DFT results

GaO₁₆Sn₁₁Sr₄ (space group P1) by HSE06 hybrid DFT -> calculated band gap 1.4 eV
Al₆Co₁₇SiTa₂Ti₆ (space group Fm3̄m) by r2SCAN meta-GGA -> bulk elastic modulus 197 GPa